Computed values

Q: What does HSE06 give for Zr4PtAg(110) (P4/mmm, No. 123) (9.4 Å thick film) (remark: doubtful: it includes the strain energy of another functional's geometry)?
A: The surface energy is 1.8 J/m².

Q: What does r2SCAN give for Sc6MnAs2(10-10) (P-62m, No. 189) (12.5 Å thick film)?
A: The surface energy is 1.1 J/m².

Task: estimate the r²SCAN+rVV10+SOC result for BaCd2(110) (Imma, No. 74) (6.6 Å thick film).
Answer: surface energy 0.8 J/m²

Q: What does AM05 give for the (11-20) surface of Co2NiAl4 (R3m) (5.4 Å film) (remark: doubtful: it includes the strain energy of another functional's geometry)?
A: The surface energy is 2.0 J/m².